Calculated properties

## CH3CN adsorbed on Ni(111)
r²SCAN+rVV10//rev-vdW-DF2 results
remark: the same calculation in rev-vdW-DF2 missed its lab check on binding energies
adsorption free energy in the harmonic approximation at 200 °C and 10 Pa: -0.55 eV
adsorption free energy in the harmonic approximation at 300 °C and 10 Pa: -0.29 eV
adsorption free energy in the harmonic approximation at 400 °C and 10 Pa: -0.04 eV

## fluorinated ZnO(10-10) in the wurtzite structure, 11.9×10¹⁴ F/cm², ligand transfer F* + GaCl3 → Cl* + GaFCl2, which hands Cl to a top Zn atom (originally bonded to 4 F and 1 O), 1.34 nm² slab cell
ωB97M-V//r²SCAN+rVV10 results
remark: not checked against measurements; a surface atom is also pulled from its site; other bonds change too; the product has a lower form; the surface is metastable, as it has a lower form
reaction energy ΔE = E(separated products) − E(separated reactants): 1.13 eV
energy of the desorbed gaseous product relative to its adsorbed state: 2.51 eV